Formula, Space group, System, Theory, Remark, Result
ordered GaTe0.5Se0.5, Pnma, "2D sheet, 2 layers", HSE06+D3, -, mean electron mass 0.18 electron masses
Al4Mo, Cm, "Bi incorporated on the Al sublattice (site 1 of 7), x_Bi = 8.33%", PBEsol, -, density of states within about 0.4 eV of the Fermi level 0.321 states/eV per atom
ordered In0.875Al0.125Sb, P1, "Mg_In (site 7 of 7), 1 in 14", PBEsol, doubtful, substitution energy -0.08 eV
TaRh3, R-3m, "(0001) surface, 17.7 Å film", PBEsol, -, surface energy 2.67 J/m²
yttrium copper phosphide YCuP, -, "slab cut parallel to the (11-20) plane, about 8 Å thick (on the ordered crystal's own axes), with Co for the outermost Cu", HISS, -, density of states within about 0.2 eV of the Fermi level 0.222 states/eV per atom; spin polarisation near the Fermi level -30.42 %; largest spin moment on one atom 1.740 μB
C40 tantalum digermanide, -, -, r2SCAN+SOC, -, density of states within about 0.4 eV of the Fermi level 0.298 states/eV per atom
intermetallic CaPtCuGa2, I-4m2, "Ga_Cu (q = 0), 25-atom cell, from the pure elements", PBEsol, -, defect formation energy -0.26 eV
(100) intermetallic RhCo5Ni2 surface, Pmmn, 10.1 Å film, HSE06, "doubtful: the cells may be in different spin or electronic states, so their differences needn't come from the stated change", density of states within about 0.2 eV of the Fermi level 0.208 states/eV per atom; spin polarisation near the Fermi level -8.24 %; largest spin moment on one atom 2.216 μB
manganese ditelluride, Cmcm, "Cr_Mn, 1 in 8", optB88-vdW, -, density of states within about 0.4 eV of the Fermi level 0.379 states/eV per atom; spin polarisation near the Fermi level -7.86 %; net spin moment of the cell 0.704 μB; largest spin moment on one atom 3.191 μB
yttrium rhodium germanide YRh4Ge2, P42/mnm, "(001) surface plane, 5.8 Å film", HISS, -, density of states within about 0.2 eV of the Fermi level 0.547 states/eV per atom
Ga6Se5S, P3m1, "v_Ga (q = 0) (site 6 of 6), 36-atom cell, from the pure elements", LDA, doubtful: it includes the strain energy of another functional's geometry, defect formation energy 2.68 eV
monazite-type lead(II) selenate, -, "v_Pb (q = 0), 24-atom cell, from the pure elements", r2SCAN, -, defect formation energy 7.00 eV
lutetium copper arsenide LuCuAs2, P4/nmm, "(100) surface plane, 3.8 Å film", HSE03, doubtful, electron affinity 4.36 eV
(10-10) intermetallic Pd2Ag7 surface, P-31m, 4.3 Å film, PET-OMat-S (machine-learned potential), -, surface energy 1.07 J/m²
double perovskite calcium magnesium tungstate, -, -, HISS+SOC, -, calculated smallest direct gap 5.685 eV
Zn3S2Te, P63mc, -, HSE03+SOC, -, calculated band gap 0.71 eV